First-principles data

Formula & Symmetry & Case & Theory & Result \\
\hline
La2Cu2Ga & Immm & (100) surface, 8.6 Å film & EV93 & N(E) within ~0.2 eV of E$_{F}$ 0.871 states/eV per atom \\
InAlAsSb & P3m1 & neutral indium-on-arsenic antisite defect, 36-atom cell, from the pure elements & PET-OMat-S (machine-learned potential) & defect formation energy 2.09 eV \\
SrAu3Sn2 & C2/m & (110) surface, 9.2 Å film & HSE06 & calculated energy gap 0.00 eV \\
AgCuAsO$_{4}$ & I-4 & substitutional cadmium impurity at the silver site, 1 in 4 & MACE-MPA-0 (machine-learned potential) & ΔE$_{sub}$ -1.80 eV \\